Compound, Symmetry, System, Theory, Result
B1 PbS, -, interstitial silver, r2SCAN+rVV10, Bader charge of the Ag atom in charge state +1 0.32 e
tetragonal ordered Ga0.5Al0.5Sb, "P-4m2, tetragonal", "silver substitutional on gallium, atomically ordered alloy", r2SCAN+rVV10, Bader charge of the Ag atom in charge state 0 -0.13 e; Bader charge of the Ag atom in charge state -1 -0.14 e; Bader charge of the Ag atom in charge state -2 -0.15 e
tetragonal HfO2, "P42/nmc, tetragonal", silver substitutional on hafnium, r²SCAN, Bader charge of the Ag atom in charge state +1 1.30 e; Bader charge of the Ag atom in charge state -1 1.25 e; Bader charge of the Ag atom in charge state -2 1.04 e; Bader charge of the Ag atom in charge state -3 0.67 e; Bader charge of the Ag atom in charge state -4 0.65 e
tetragonal PbTiO3, P4mm, Ag on Pb's site, r²SCAN, Bader charge of the Ag atom in charge state +1 1.15 e; Bader charge of the Ag atom in charge state -1 0.70 e